Calculated properties

When LiNbRhTl in F4̄3m, #216 is calculated with sX-LDA, the calculated band-gap energy is 0.94 eV.